Computed values

Ba3Fe2SnO9 (P-3m1) / r2SCAN / mass density: 6.774 g/cm3 / average nearest-neighbor distance: 2.137 Å / a-axis lattice constant: 5.666 Å / lattice parameter c: 6.935 Å / mean separation ⟨d⟩ between barium and its 12 closest neighbors: 2.833 Å
Nb6Zn7 (R-3m) / r2SCAN / a-axis lattice constant: 5.049 Å / lattice parameter c: 27.28 Å
HfSTe (P2/m) / r²SCAN+rVV10 / formation energy from the elements: -1.41 eV atom⁻¹
Pb3Sn3SeTe5 (P2/m), (110) surface, 11.6 Å film / MS2 (remark: doubtful: it includes the strain energy of another functional's geometry) / surface formation energy: 0.38 J/m2
MgRuGa2 (P21/c), (010) surface, 11.1 Å thick film / BEEF-vdW / DOS within ~0.2 eV of EF: 0.555 states/eV per atom
B2 RhZn, (110) surface, 6.3 Å thick film / BLYP / DOS within ~0.2 eV of EF: 0.942 states/eV per atom
UReO6 (P4/mmm) / MACE-MPA-0 (machine-learned potential) / volume: 16.1 A^3/atom
Cu5AlP (P4/mmm) / r2SCAN / DOS within ~0.4 eV of EF: 0.292 states/eV per atom
Zr3Ti2Pt3 (P63/mcm), Zr_i⁰ center, 32-atom host supercell, chemical potentials taken from the elemental phases / r²SCAN+D3(BJ)-ATM / ΔEf: 2.83 eV
CrTi2ZrN4 (P4/mmm) / r²SCAN+rVV10 / DOS within ~0.4 eV of EF: 0.408 states/eV per atom / degree of spin polarisation around EF: 3.62 % / maximum site-projected spin moment: 2.679 μ_B
Zr3SSe4Te (P3m1) / MS0 / DOS within ~0.4 eV of EF: 0.155 states/eV per atom
Rb2K2BeAs2 (R-3m), (11-20) surface, 11.4 Å thick film / r²SCAN+D4+SOC (remark: doubtful: it includes the strain energy of another functional's geometry) / surface formation energy: 0.33 J/m2
La2NiAg (P21/m), neutral Ag vacancy, 32-atom cell / r2SCAN / DOS within ~0.4 eV of EF: 0.860 states/eV per atom
Mg3Y3PdAuCu (P3), neutral Y-on-Mg antisite, 27-atom cell / r2SCAN / DOS within ~0.4 eV of EF: 0.736 states/eV per atom
Cd7S5Se2 (I-4m2), Va_S⁰ center (site 2 of 3), 28-atom host supercell, chemical potentials taken from the elemental phases / PBEsol / ΔEf: 2.68 eV
ordered Sn1.75Si0.25GeC (Cm) / PBEsol / calculated energy band gap: 0.00 eV